Simulation summary

When diffusion of the Ir vacancy along the Σ3 (111)[1-10] symmetric tilt grain boundary in CsCl-type IrAl is calculated with PBEsol (remark: not checked against measurements), the point-defect segregation energy from bulk IrAl (negative if exothermic) is 1.22 eV.